Calculated properties

In$_3$GaTeSe$_3$ (R3m, rhombohedral), -2.4% axial strain in the [11-20] direction; HSE06+D3; V/N 30.1 A^3/atom